Simulation summary

Ba2HoTaO6 (space group Fm-3m) was studied in r²SCAN, where its volume equals 15.1 Å³/atom.

A (110)-cut slab of intermetallic MnFeAl$_{2}$ (~8 Å thick, outermost Al replaced by V) was studied in r²SCAN (remark: doubtful), where its work function equals 4.67 eV.

A neutral Co-on-Ge antisite in Ba2CoGe2O7 (space group P-421m) (24-atom cell) was studied in RS-DDH (remark: doubtful), where its calculated widest gap near the Fermi level equals 1.668 eV.

Neutral interstitial Te in calcium lanthanum telluride (CaLa$_{4}$Te$_{5}$) (space group I4/m, #87) (30-atom host supercell) was studied in HSE12, where its density of states within about 0.4 eV of the Fermi level equals 0.382 states/eV per atom.

Within r²SCAN, intermetallic BaBi$_{3}$ (space group Pm$\bar{3}$m, #221) is found to have a volume of 34.1 Å³/atom.

Within BEEF-vdW, Ag incorporated on the Nb sublattice in δ′-NbN (space group P6$_{3}$/mmc, #194) (1 in every 18 substituted) is found to have a density of states within about 0.4 eV of the Fermi level of 0.268 states/eV per atom.

Within LAK, Pd at a substitutional site (12-fold site) in Cr (space group Pm$\bar{3}$n, #223) (1 in every 32 substituted) (remark: doubtful: it includes the strain energy of another functional's geometry) is found to have a substitution energy of 0.96 eV.

Within HSE06, a sheet of MgSnGe2O6 (space group R3) (1 layer) is found to have a calculated band gap of 4.61 eV.